formula & space group & functional & result \\
\hline
orthorhombic Zn₂Tb & Imma, orthorhombic & DFT-r2SCAN & EFG V_zz (Zn) 4.74 ×10²¹ V/m²; Zn-site field-gradient asymmetry parameter 0.04; Zn quadrupolar coupling constant C_Q (absolute value) 14.0 MHz; frequency of the uppermost Zn NQR line 4.19 MHz \\
Ca3Al2P4 & C2/c & DFT-r2SCAN & EFG V_zz (Al) 0.67 ×10²¹ V/m²; Al-site field-gradient asymmetry parameter 0.35; Al quadrupolar coupling constant C_Q (absolute value) 2.38 MHz; frequency of the uppermost Al NQR line 0.697 MHz \\
orthorhombic BiY₆Se₄ & Cmcm, orthorhombic & r2SCAN+rVV10 & EFG V_zz (Bi) -30.2 ×10²¹ V/m²; Bi-site field-gradient asymmetry parameter 0.76; Bi quadrupolar coupling constant C_Q (absolute value) 308 MHz; frequency of the uppermost Bi NQR line 48.8 MHz \\
orthorhombic Bi₂ScRbCs₂ & Ibam, orthorhombic & r2SCAN+rVV10 & EFG V_zz (Bi) 12.6 ×10²¹ V/m²; Bi-site field-gradient asymmetry parameter 0.49; Bi quadrupolar coupling constant C_Q (absolute value) 129 MHz; frequency of the uppermost Bi NQR line 21.0 MHz \\
tetragonal InPt₆Zr & P4/mmm, tetragonal & DFT-r2SCAN & EFG V_zz (Zr) -0.31 ×10²¹ V/m²; Zr-site field-gradient asymmetry parameter 0.00; Zr quadrupolar coupling constant C_Q (absolute value) 1.31 MHz; frequency of the uppermost Zr NQR line 0.394 MHz; EFG V_zz (In) 1.64 ×10²¹ V/m²; In-site field-gradient asymmetry parameter 0.00 \\
Hf5Sn3O & P63/mcm & DFT-r2SCAN & EFG V_zz (Sn) 12.6 ×10²¹ V/m²; Sn-site field-gradient asymmetry parameter 0.99; EFG V_zz (O) -0.29 ×10²¹ V/m²; O-site field-gradient asymmetry parameter 0.00; O quadrupolar coupling constant C_Q (absolute value) 0.178 MHz; frequency of the uppermost O NQR line 0.053 MHz \\
tetragonal Al₂ZrSc & P4/mmm, tetragonal & DFT-r2SCAN & EFG V_zz (Sc) -0.06 ×10²¹ V/m²; Sc-site field-gradient asymmetry parameter 0.00; Sc quadrupolar coupling constant C_Q (absolute value) 0.307 MHz; frequency of the uppermost Sc NQR line 0.066 MHz; EFG V_zz (Zr) 3.42 ×10²¹ V/m²; Zr-site field-gradient asymmetry parameter 0.00 \\
orthorhombic AlMgBO₄ & Pnma, orthorhombic & DFT-r2SCAN & EFG V_zz (Mg) 1.09 ×10²¹ V/m²; Mg-site field-gradient asymmetry parameter 0.40; Mg quadrupolar coupling constant C_Q (absolute value) 5.26 MHz; frequency of the uppermost Mg NQR line 1.53 MHz; EFG V_zz (Al) 2.19 ×10²¹ V/m²; Al-site field-gradient asymmetry parameter 0.70 \\
6H-perovskite Ru₂CdBa₃O₉ & - & DFT-r2SCAN & EFG V_zz (Cd) 0.036 ×10²¹ V/m²; Cd-site field-gradient asymmetry parameter 0.00; EFG V_zz (Ru) -0.081 ×10²¹ V/m²; Ru-site field-gradient asymmetry parameter 0.00; Ru quadrupolar coupling constant C_Q (absolute value) 0.901 MHz; frequency of the uppermost Ru NQR line 0.270 MHz \\
orthorhombic Al₅Cu₂Mg & Immm, orthorhombic & DFT-r2SCAN & EFG V_zz (Mg) 0.61 ×10²¹ V/m²; Mg-site field-gradient asymmetry parameter 0.67; Mg quadrupolar coupling constant C_Q (absolute value) 2.95 MHz; frequency of the uppermost Mg NQR line 0.825 MHz; EFG V_zz (Cu) 1.84 ×10²¹ V/m²; Cu-site field-gradient asymmetry parameter 0.94 \\
monoclinic Pd₂CoLa₆ & P2₁/c, monoclinic & DFT-r2SCAN & EFG V_zz (Co) 5.12 ×10²¹ V/m²; Co-site field-gradient asymmetry parameter 0.23; Co quadrupolar coupling constant C_Q (absolute value) 52.0 MHz; frequency of the uppermost Co NQR line 11.1 MHz; EFG V_zz (Pd) -7.43 ×10²¹ V/m²; Pd-site field-gradient asymmetry parameter 0.80 \\
orthorhombic Ni₂Ti₃Si₃ & Cmcm, orthorhombic & DFT-r2SCAN & EFG V_zz (Ni) 1.59 ×10²¹ V/m²; Ni-site field-gradient asymmetry parameter 0.35; Ni quadrupolar coupling constant C_Q (absolute value) 6.23 MHz; frequency of the uppermost Ni NQR line 3.18 MHz \\